rubidium osmium chloride (Rb₃OsCl₈) (P6₃mc, #186) was studied in r2SCAN+rVV10, where its magnetic moment equals 0.25 Bohr magnetons per atom.